First-principles data

EuPd₃S₄ (Pm3̄n, #223) by DFT-r2SCAN => electrons per atom (filled shells, Eu 5d) 1.7, electrons per atom (filled shells, Eu 4f) 6.7, band centre from the Fermi level (filled shells, Eu 4f) -0.70 eV, electrons per atom (filled shells, Pd 4d) 8.9, band centre from the Fermi level (filled shells, Pd 4d) -3.20 eV, electrons per atom (filled shells, S 3p) 4.5
RbAuI2Br (C2/m) by r²SCAN+rVV10 => electrons per atom (filled shells, Br 4p) 5.5, band centre from the valence band top (filled shells, Br 4p) -2.29 eV
Ba3Mn2RuO9 (R3m) by r²SCAN+U => electrons per atom (filled shells, O 2p) 5.0, band centre from the valence band top (filled shells, O 2p) -3.93 eV
SrRhSn (C2/m, #12) by DFT-r2SCAN => electrons per atom (filled shells, Rh 4d) 8.7, band centre from the Fermi level (filled shells, Rh 4d) -2.00 eV, electrons per atom (filled shells, Sn 5s) 1.6, band centre from the Fermi level (filled shells, Sn 5s) -7.37 eV, electrons per atom (filled shells, Sn 5p) 3.1, band centre from the Fermi level (filled shells, Sn 5p) -2.29 eV
SrCuAs₂O₇ (P2₁/c, #14) by r²SCAN+U => electrons per atom (filled shells, Cu 3d) 9.2, band centre from the valence band top (filled shells, Cu 3d) -2.92 eV, electrons per atom (filled shells, As 4s) 0.5, band centre from the valence band top (filled shells, As 4s) -8.59 eV, electrons per atom (filled shells, As 4p) 1.2, band centre from the valence band top (filled shells, As 4p) -4.75 eV
CdPo (F-43m) by r²SCAN+rVV10 => electrons per atom (filled shells, Cd 4d) 10, band centre from the Fermi level (filled shells, Cd 4d) -8.53 eV, electrons per atom (filled shells, Po 6p) 5.0, band centre from the Fermi level (filled shells, Po 6p) -1.98 eV
Sc₅Ni₄Ga (P4/mmm, #123) by DFT-r2SCAN => electrons per atom (filled shells, Sc 3d) 1.9, band centre from the Fermi level (filled shells, Sc 3d) -2.15 eV, electrons per atom (filled shells, Ni 3d) 8.9, band centre from the Fermi level (filled shells, Ni 3d) -2.09 eV, electrons per atom (filled shells, Ga 4s) 1.2, band centre from the Fermi level (filled shells, Ga 4s) -6.57 eV
YCo2Ga (R-3m) by DFT-r2SCAN => electrons per atom (filled shells, Y 4d) 1.9, band centre from the Fermi level (filled shells, Y 4d) -2.35 eV, electrons per atom (filled shells, Co 3d) 7.8, band centre from the Fermi level (filled shells, Co 3d) -2.68 eV, electrons per atom (filled shells, Ga 4s) 1.2, band centre from the Fermi level (filled shells, Ga 4s) -7.44 eV